First-principles data

monoclinic Ca2Hf3O8 (space group C2/m, monoclinic), (110) face, 5.5 Å thick
functional: DFT-HSE06
conduction band minimum below the vacuum level: 2.01 eV

tetragonal LaNiGa3 (space group I4mm, tetragonal), substitutional aluminum impurity at the gallium site (Al_{Ga}) (6-fold site), site fraction 1/15
functional: r²SCAN+SOC
D(E) averaged from about 0.4 eV below to about 0.4 eV above E_F: 0.471 states/eV per atom

cubic Zn7Al (space group Fm-3m, cubic), substitutional silicon impurity at the aluminum site (Si_{Al}), site fraction 1/4
functional: r²SCAN+SOC
remark: doubtful
substitution energy: 0.76 eV

tetragonal Pd2MnTe4 (space group I41/amd, tetragonal), substitutional selenium impurity at the tellurium site (Se_{Te}), site fraction 1/16
functional: BEEF-vdW
D(E) averaged from about 0.4 eV below to about 0.4 eV above E_F: 0.661 states/eV per atom
spin polarisation in the vicinity of the Fermi level: -12.61 %
total spin moment per cell: 10.53 μ_B
largest local magnetic moment (spin contribution): 3.312 μ_B

orthorhombic ordered Sr0.5Ca0.5Co2B2 (space group F222, orthorhombic)
functional: DFT-HSE06
calculated E_gap: 0.00 eV

orthorhombic TaCo5 (space group Cmmm, orthorhombic), (100) face, 3.6 Å thick
functional: DFT (LDA)
remark: doubtful: it includes the strain energy of another functional's geometry
surface formation energy: 3.58 J/m²

CdMn2Br6, substitutional sulfur impurity at the bromine site (S_{Br}) in a sheet, site fraction 1/24
functional: GAM
ionization potential (IP): 6.05 eV

tetragonal FePt2Ni (space group P4/mmm, tetragonal), substitutional cadmium impurity at the iron site (Cd_{Fe}), site fraction 1/8
functional: DFT-HSE06
substitution energy: 0.49 eV

orthorhombic Cs2PdAuO4 (space group Amm2, orthorhombic), (010) face, 7.8 Å thick
functional: DFT-PBEsol
work function φ: 3.75 eV

tetragonal Hf2RuGe2 (space group P4/mbm, tetragonal)
functional: DFT-PBEsol
D(E) averaged from about 0.4 eV below to about 0.4 eV above E_F: 0.396 states/eV per atom

hexagonal Pd3In (space group P63/mmc, hexagonal), (0001) face, 6.8 Å thick
functional: r²SCAN+rVV10
work function φ: 4.87 eV

monoclinic TiCuAl5 (space group Cm, monoclinic)
functional: mBEEF
D(E) averaged from about 0.4 eV below to about 0.4 eV above E_F: 0.545 states/eV per atom